Simulation summary

Within PET-MAD-S 1.6 (machine-learned potential), the (11-20) surface of Pb3Sn2Se4Te in R3m (6.5 Å film) is found to have a surface energy γ of 0.45 J m-2. Within HSE06+D3(BJ), an atomically thin sheet of monoclinic TaWS2Se2 in Cm, monoclinic (1L) is found to have an electronic density of states near the Fermi level (within about 0.2 eV) of 0.312 states/eV per atom. Te_S (site 2 of 4) in monoclinic Zr2TiSnS8 in P2/m, monoclinic (1-in-16 replacement) was studied in r2SCAN+D3(BJ), where its substitutional energy equals 1.39 eV. tetragonal ScU3Cu8Si8 in I4mm, tetragonal was studied in PET-OMat-S (machine-learned potential), where its atomic volume equals 15.5 Å^3/atom. Within DFT-r2SCAN, triclinic TiNb3Mo2Al4 in P1, triclinic is found to have an average nearest-neighbor distance around Nb (CN = 14) of 2.953 Å. Si_Ge (4-fold site) in orthorhombic Ca2Ir4CuGe3 in C222, orthorhombic (1-in-9 replacement) was studied in mBEEF (remark: doubtful: it includes the strain energy of another functional's geometry), where its substitutional energy equals -0.25 eV. Within DFT-r2SCAN, a (110)-oriented tetragonal Mg3Sc4Cu surface in P4/mmm, tetragonal (d_slab = 9.2 Å) is found to have a WF of 3.52 eV. Nb_Ta (next to 10 Co and 2 Rh) in monoclinic Ta3RhCo8 in P2/m, monoclinic (1-in-6 replacement) was studied in rev-vdW-DF2 (remark: doubtful: it includes the strain energy of another functional's geometry), where its substitutional energy equals 0.24 eV. Within MACE-MPA-0 (machine-learned potential), a (10-10)-oriented hexagonal TaMnGe surface in P-62m, hexagonal (d_slab = 16.7 Å) is found to have a surface energy γ of 2.01 J m-2. Within LAK, Ba2Ir2SO3 in Pm (remark: doubtful: it includes the strain energy of another functional's geometry) is found to have an E_form of -1.63 eV per atom. Within BEEF-vdW, a (110)-oriented tetragonal Pd4Cu5 surface in I4/mmm, tetragonal (d_slab = 22.6 Å) (remark: doubtful: it includes the strain energy of another functional's geometry) is found to have a surface energy γ of 1.38 J m-2. Within vdW-DF3-opt2, Sb_Ge in tetragonal CaAu2Ge2 in I4/mmm, tetragonal (1-in-10 replacement) is found to have a substitutional energy of 0.18 eV. V_Ti[0] (next to 6 Al, 6 Pd and 2 Ti) in rhombohedral Ti3Pd2Al2 in R-3m, rhombohedral (28-atom supercell) was studied in SOGGA, where its electronic density of states near the Fermi level (within about 0.4 eV) equals 0.843 states/eV per atom, its spin polarization P close to the Fermi level equals 10.21 %, its total magnetic moment per cell equals 7.907 Bohr magnetons and its maximum site-projected spin moment equals 0.976 Bohr magnetons. Within PET-OMAD-S (machine-learned potential), a (100)-oriented orthorhombic Mg2YIn3 surface in Cmmm, orthorhombic (d_slab = 9.0 Å) is found to have a surface energy γ of 0.79 J m-2. Cl_Br in orthorhombic Y3O4Br in Cmcm, orthorhombic (1-in-4 replacement) was studied in DFT-HSE06, where its a equals 4.053 Å, its b lattice parameter equals 11.67 Å, its length of lattice vector c equals 11.59 Å, its mean distance between the dopant and its 24 nearest neighbours equals 3.594 Å and its per-atom volume change ΔV/V_0 equals -0.444 %. Within PBEsol+DMFT, a (010)-oriented orthorhombic MnFe2Co3 surface in Cmmm, orthorhombic (d_slab = 6.0 Å) is found to have a computed electronic band gap of 0.00 eV. Within vdW-DF3-opt2, Na_i[0] in monoclinic CsNaHgS2 in C2/m, monoclinic (30-atom supercell) is found to have a computed widest gap in the density of states around E_F of 2.137 eV and a computed energy separation between the highest filled and lowest empty states of 0.000 eV. a (010)-oriented monoclinic ordered Cd0.8Hg0.2Te surface in Cm, monoclinic (d_slab = 4.6 Å) was studied in PET-OMat-S (machine-learned potential), where its surface energy γ equals 0.14 J m-2. Within DFT-HSE06, Nb_W (site 1 of 5) in tetragonal ordered WGe0.2Si1.8 in I4mm, tetragonal (20% Nb substitution) is found to have an electronic density of states near the Fermi level (within about 0.4 eV) of 0.141 states/eV per atom. Cd5Hg7S10Se2 in Pm was studied in DFT-HSE06 (remark: doubtful: it includes the strain energy of another functional's geometry), where its mixing energy relative to Cd6S5Se and Hg6S5Se in the R3m structure equals 0.299 meV per atom. Si substituting for C (site 3 of 4) in Hf2TiC3 in P-3m1 (1 in 24) was studied in DFT-HSE06, where its electronic density of states near the Fermi level (within about 0.4 eV) equals 0.118 states/eV per atom. a (10-10)-oriented trigonal Co2Ni2Cu surface in P-3m1, trigonal (d_slab = 8.5 Å) was studied in DFT-PBEsol, where its surface energy γ equals 2.87 J m-2. Within vdW-DF-cx, a (11-20)-oriented rhombohedral La4N2O surface in R-3m, rhombohedral (d_slab = 5.4 Å) is found to have a WF of 1.18 eV. Ga_Si (site 2 of 2) in trigonal W2TiSi2C5 in P3m1, trigonal (1-in-8 replacement) was studied in DFT-r2SCAN, where its substitutional energy equals 0.67 eV.